DFT results

| Compound | Symmetry | Case | Method | Remark | Result |
|---|---|---|---|---|---|
| hexagonal La₂O₃ | P-3m1, no. 164 | oxygen vacancy next to lanthanum-site germanium, charge +3, on the O site with 6 La at 2.73 Å and the O site with 4 La at 2.37 to 2.45 Å, atom: O with 1 Ge at 1.78 Å and 3 La at 2.52 to 2.90 Å, 1.8 Å from the defect | DFT (r2SCAN) | - | QTAIM atomic charge of O in the ground state -1.35 e; defect-induced change in the Bader charge on oxygen 0.02 e |
| monoclinic HfO₂ | - | copper interstitial defect next to hafnium-site calcium, charge state +1 | DFT (r2SCAN) | - | O QTAIM charge (single atom, 2.8 Å from the defect centre, higher-valued of 2 site types there) -1.18 e; net atomic charge from Bader analysis for one Hf atom 3.1 Å from the center of the defect 2.66 e; net atomic charge from Bader analysis for one O atom 3.2 Å from the center of the defect -1.33 e; net atomic charge from Bader analysis for one O atom 3.3 Å from the center of the defect -1.35 e; net atomic charge from Bader analysis for one Hf atom 3.4 Å from the center of the defect 2.66 e; net atomic charge from Bader analysis for one O atom 3.6 Å from the center of the defect -1.36 e |
| monoclinic ZrO2 | P21/c | Sr on Zr's site next to a vacancy of O, charge -2, on the O site with 3 Zr at 2.05 to 2.16 Å, atom: O with 2 Zr at 1.96 to 2.06 Å and 1 Sr at 2.30 Å, 2.3 Å from the defect | DFT (r2SCAN) | the vacancy's electrons may be shared out unevenly | QTAIM atomic charge of O in the ground state -1.29 e; defect-induced change in the Bader charge on oxygen 0.01 e |
| ZrHfO₄ | Pc, no. 7 | hydrogen interstitial defect next to hafnium-site yttrium, polar orthorhombic, layer-by-layer Hf/Zr ordering on (001), defect charge 0 | DFT (r2SCAN) | - | net atomic charge from Bader analysis for one O atom 2.9 Å from the center of the defect -1.35 e; net atomic charge from Bader analysis for one Hf atom 3.0 Å from the center of the defect 2.65 e; net atomic charge from Bader analysis for one O atom 3.1 Å from the center of the defect -1.33 e; net atomic charge from Bader analysis for one O atom 3.2 Å from the center of the defect -1.35 e; average Bader charge of 2 O atoms 3.4 Å from the defect center -1.35 e; net atomic charge from Bader analysis for one O atom 3.5 Å from the center of the defect -1.33 e |
| β-Ga₂O₃ | C2/m, no. 12 | gallium-site magnesium next to gallium-site germanium, defect charge 0, Ga sites with CN = 4 (host Ga–O 1.84–1.87 Å) and CN = 6 (host Ga–O 1.94–2.07 Å) | DFT (r2SCAN) | - | net atomic charge from Bader analysis for one O atom 1.0 Å from the center of the defect -1.32 e; net atomic charge from Bader analysis for one O atom 2.1 Å from the center of the defect -1.29 e; net atomic charge from Bader analysis for one O atom 2.3 Å from the center of the defect -1.34 e; net atomic charge from Bader analysis for one O atom 2.4 Å from the center of the defect -1.34 e; net Bader charge of one gallium atom located 2.7 Å from the center of the defect, for the lower-valued of 2 kinds of site there 1.90 e; Ga QTAIM charge (single atom, 2.7 Å from the defect centre, higher-valued of 2 site types there) 2.00 e |